| crystal | space group | case | functional | remark | result |
|---|---|---|---|---|---|
| tetragonal Ba$_2$WCuO$_6$ | I4/mmm | - | r²SCAN | - | unit-cell parameter a 5.556 Å; unit cell dimension c 8.758 Å; crystal density 7.592 g/cc; mean NN distance 2.108 Å; shortest center-to-vertex distance in the Cu coordination polyhedron 1.991 Å; maximum first-shell bond length around copper 1.991 Å |
| Pb2NbIrO6 | Fm-3m | - | BLYP | - | average volume per atom 13.8 Å³/atom |
| triclinic C$_{10}$H$_{14}$O$_4$Pt | P-1 | - | mBJ | doubtful | electron band mass 5.30 m₀ |
| rhombohedral Zr$_6$W | R-3 | - | PBEsol | - | formation energy 0.06 eV atom⁻¹ |
| Ru5Sn2Si | Fmmm | on the lattice of Fe5Sn2Si | HSE06 | - | computed band gap 0.00 eV |
| tetragonal CaZnBiSb | I4/mmm | +0.5% biaxial strain in the (100) plane | HSE06 | - | computed band gap 0.00 eV |
| Nb4B2TiSe | P-6m2 | - | PBEsol | - | average volume per atom 14.8 Å³/atom |
| orthorhombic CrRu$_3$ | Pmmn | - | MS-B86bl | - | D(E) averaged from about 0.2 eV below to about 0.2 eV above E$_F$ 0.957 states/eV per atom |
| cubic Ag | Fm-3m | -1.5% biaxial strain in the (110) plane | LDA | - | D(E) averaged from about 0.2 eV below to about 0.2 eV above E$_F$ 0.267 states/eV per atom; ⟨v$_F$⟩ 14.08 10⁵ m/s |
| rhombohedral Cs$_4$RbCuSb$_2$ | R-3m | +1% uniaxial strain along [1-100] | HSE06 | - | average Poisson strain -0.246 % |
| trigonal La$_2$Al$_2$Pb$_3$Ge | P3m1 | -1.6% uniaxial strain along [11-20] | SG4 | - | D(E) averaged from about 0.2 eV below to about 0.2 eV above E$_F$ 0.539 states/eV per atom |
| tetragonal YSc$_2$SnC | P4/mmm | - | MACE-MPA-0 (machine-learned potential) | - | bulk modulus B 91 GPa |
| trigonal CoCu$_2$ | P-3m1 | - | BLYP | - | lowest optical-branch frequency at the BZ center (negative for an imaginary mode) 86.76 1/cm |
| rhombohedral BiAlO$_3$ | R3c | -0.5% biaxial strain in the (11-20) plane | PBEsol+D3 | - | computed direct gap E$_g$,dir 2.960 eV |
| tetragonal Co$_8$Pt | I4/mmm | on the lattice of Co8Ni | HSE12s | doubtful: it relaxed to a cell whose proportions differ from the given one's by over 8% | computed band gap 0.00 eV |
| orthorhombic NiPd$_3$Au$_3$Al | Ama2 | - | EAM (force field) | doubtful: it relaxed to a cell whose proportions differ from the given one's by over 8% | bulk modulus B 155 GPa |